Computed values

- BaPt (space group P63/mmc), (11-20) surface, 7.5 Å film: DFT-r2SCAN surface energy 0.76 J/m^2
- orthorhombic Bi2SeSCl2 (space group Pmc21, No. 26): r2SCAN+D4 heat of formation -0.82 eV/atom